DFT results

## BaTi2As2O (001) (P4/mmm)
r2SCAN results
surface energy: 0.61 J/m2